When ZnO (P63mc) with Ce on 2.08% of the Zn sites (8.8×10²⁰ cm⁻³) (periodic array of neutral dopants, at the undoped r2SCAN lattice, site symmetry m, no spin-orbit coupling) is calculated with LAK on r²SCAN geometries (remark: not checked against measurements; another form is close in energy, and other methods may prefer it; the relaxation didn't fully converge), the mean energy of the lowest majority-spin Ce f level in the conduction band (above the valence band edge) is 2.38 eV, the bottom of the lowest majority-spin Ce f level in the conduction band (above the valence band edge) is 2.38 eV, the top of the lowest majority-spin Ce f level in the conduction band (above the valence band edge) is 2.39 eV, the filling of the lowest majority-spin Ce f level in the conduction band is 98 % and the share on Ce of the lowest majority-spin Ce f level in the conduction band is 97 %.